{"formula": "ScRe2O6", "sg": "P21/c", "xc": "r2SCAN+rVV10", "E_form [eV atom⁻¹]": -2.3}